Computed values

1. H2 on O-precovered Ir(111) (5.8 O/nm²), 1.03 nm² surface supercell: rev-vdW-DF2 (remark: a stray imaginary mode, so a lower structure may lie near; an adsorbed state may be short-lived; only a state on top of the layer, and a chemisorbed one may have been missed) H-H bond length within the adsorbate 0.76 Å